Calculations on the gas-phase ligand-exchange reaction Ta(N(CH3)2)5 + Al(CH3)3 → Ta(N(CH3)2)4(CH3) + Al(N(CH3)2)(CH3)2 with ωB97X-D3(BJ) yield a Ta–C internuclear separation for the new bond in the first-listed product of 2.20 Å, a Ta–C Mayer bond order in the first product (new bond) of 1.04, a first product's Hirshfeld charge on tantalum of 0.71 e, an Al–N internuclear separation for the new bond in the second-listed product of 1.78 Å, an Al-N Mayer BO (bond formed, product 2) of 1.14 and a net charge on Al in the second product from Hirshfeld population analysis of 0.57 e.